First-principles data

crystal; system; functional; remark; result
Mo(CO)6-treated amorphous HfO2 (6.7 OH/nm², Mo(CO)5 adsorbed, CO released); H2 adsorbed, 10 Pa gas pressure, 1.19 nm² cell; transition-state theory on optB88-vdW//r2SCAN+rVV10; "not checked against measurements; one patch of a glass that a learned potential made"; log₁₀ of the equilibrium fractional surface coverage of the undissociated molecule at 250 °C, reactions excluded -7.7
hydroxylated rutile SnO2(110) (4.7 terminal and 4.7 bridging OH per nm²); "reaction O-[C3H9Si]* + Ru(EtCp)2 → O-Ru(EtCp)* + [C3H9Si]EtCp (Ru(EtCp)2 = bis(ethylcyclopentadienyl)ruthenium) at a full inhibitor layer of (dimethylamino)trimethylsilane (bound by SiMe3(NMe2) + H* → SiC3H9* + C2H7N; 2.3 per nm²), less one molecule per cell,, surface cell area 1.29 nm²"; optB88-vdW//r2SCAN+rVV10; "not checked against measurements; a higher saddle may lie on the way; from a constrained structure, not a true saddle; may be too low, as electrons probably enter the slab's coarsely sampled conduction band; sensitive to the slab's thickness; the true top may be higher"; transition-state energy relative to the separated reactants 2.45 eV
bare molybdenum(110); "reaction Al(iBu)3 → C12H26Al* + H* (by C-H scission; Al(iBu)3 = triisobutylaluminium) at a full inhibitor layer of aniline (bound by aniline → C6H6N* + ½ H2; 2.6 per nm²), 10 Pa gas pressure, 1.54 nm² cell"; transition-state theory on rev-vdW-DF2//r2SCAN+rVV10; "not checked against measurements; from a constrained structure, not a true saddle; with estimated vibrations"; log10 of the surface reaction rate constant relative to the adsorbed state, k in s⁻¹, T = 250 °C -16.6
Si(100)-(2×1), with one H on each dimer atom, carrying the product of Mo(PhEt)2 → Mo(PhEt)* + PhEt (with further changes of bonds); H2 adsorbed, 10 Pa gas pressure, 1.18 nm² cell; transition-state theory on r2SCAN+rVV10; "not checked against measurements; the precursor's own reaction is doubtful"; log₁₀ of the equilibrium fractional surface coverage of the undissociated molecule at 250 °C, reactions excluded -8.3
bare tungsten(110); "WF6 adsorbed on a full inhibitor layer of butanethiol (bound by BuSH → C4H9S* + ½ H2; 6.1 per nm²), 10 Pa gas pressure, 1.48 nm² cell"; transition-state theory on r2SCAN+rVV10; "not checked against measurements; the adsorbed precursor is ionized, so this holds only at about one per cell; with estimated vibrations"; log₁₀ of the equilibrium fractional surface coverage of the undissociated molecule at 400 °C, reactions excluded -5.7
a-Al2O3 with a surface OH coverage of 7.2 per nm²; "reaction MoCl5 → MoCl4* + Cl* at a full inhibitor layer of octylphosphonic acid (bound by OctPO3H2 → OctPO3H2*; 4.5 per nm²), less one molecule per cell,, 10 Pa gas pressure, 1.11 nm² cell"; transition-state theory on r2SCAN+rVV10; "not checked against measurements; a product has no bond to the surface, and might desorb; a surface atom is drawn up, over an unknown barrier; an unconfirmed saddle; one patch of a glass that a learned potential made; the reference layer relaxed to a lower form; the slab has a lower form; with estimated vibrations"; "log10(net TOF / s⁻¹) at 250 °C, without competing reactions -10.2; log10(net TOF / s⁻¹) at 400 °C, without competing reactions -8.5; log10(net TOF / s⁻¹) at 550 °C, without competing reactions -7.5"
hydroxylated monoclinic ZrO2(-111) with 4.5 bridging OH nm⁻²; "reaction [C2H5O]* + MoCl5 → Cl* + [C2H5O]MoCl4 at a full inhibitor layer of ethanol (bound by EtOH + OH* → C2H5O* + H2O; 4.5 per nm²), less one molecule per cell,, surface cell area 1.33 nm²"; r2SCAN+rVV10; not checked against measurements; reaction energy from the separated reactants to the separated products -0.86 eV
amorphous TiO2 with 4.1 OH per nm², carrying the product of O-H* + Mo(NMe2)4 → O-Mo(NMe2)3* + HNMe2; reaction Mo(NMe2)3* + H2 → MoH(NMe2)2* + HNMe2, 1.46 nm² cell; optB88-vdW//r2SCAN+rVV10; "not checked against measurements; one patch of a glass that a learned potential made; the precursor's own reaction is doubtful"; "reaction energy with the products still adsorbed, referenced to the separated reactants 0.03 eV; reaction energy from the separated reactants to the separated products, with the surface annealed 1.08 eV"